1. Zn segregated at the Σ9 (221)[1-10] symmetric tilt grain boundary in fcc Rh, substituting for Rh 2.4 Å from the boundary plane, one solute atom per 0.87 nm²: DFT-r2SCAN (remark: this method missed its lab check) segregation energy ΔE<sub>seg</sub> from a bulk Rh substitutional site (negative if bound) -0.04 eV